[PET-OMat-S (machine-learned potential)] Sn6ScMg (space group P4/mmm): frequency of the lowest Γ-point optical mode (negative values denote imaginary frequencies) = 49.72 1/cm
[r2SCAN+D3(BJ)] C4H5N3Se5 (space group P-1): frequency of the lowest Γ-point optical mode (negative values denote imaginary frequencies) = 22.44 1/cm
[PET-MAD-S 1.6 (machine-learned potential)] In2ZnLi (space group R-3m): frequency of the lowest Γ-point optical mode (negative values denote imaginary frequencies) = 47.75 1/cm
[r²SCAN] Sn12Cr (space group Im-3): frequency of the lowest Γ-point optical mode (negative values denote imaginary frequencies) = 37.59 1/cm
[PET-OMat-S (machine-learned potential)] UCo4Ga (space group F-43m): frequency of the lowest Γ-point optical mode (negative values denote imaginary frequencies) = -81.30 1/cm
[rVV10] NbWS2Se2 (space group P-3m1): frequency of the lowest Γ-point optical mode (negative values denote imaginary frequencies) = 14.27 1/cm
[Stillinger-Weber (force field)] Cd4S2SeTe (space group P3m1), -2% uniaxial strain along [0001]: frequency of the lowest Γ-point optical mode (negative values denote imaginary frequencies) = 48.28 1/cm
[EAM (force field)] Al3AgNi2 (space group P3m1) (remark: doubtful: it relaxed to a cell whose proportions differ from the given one's by over 8%): frequency of the lowest Γ-point optical mode (negative values denote imaginary frequencies) = 50.12 1/cm
[PBEsol] Al3Fe3Si (space group R-3m): frequency of the lowest Γ-point optical mode (negative values denote imaginary frequencies) = 67.39 1/cm
[PET-OMat-S (machine-learned potential)] CoMo2W (space group R-3m): frequency of the lowest Γ-point optical mode (negative values denote imaginary frequencies) = -29.84 1/cm
[HSE06] PtRh5TaTi (space group Pmm2): frequency of the lowest Γ-point optical mode (negative values denote imaginary frequencies) = 115.9 1/cm
[LDA] OsAc2KSe6 (space group Fm-3m) (remark: doubtful): frequency of the lowest Γ-point optical mode (negative values denote imaginary frequencies) = -89.76 1/cm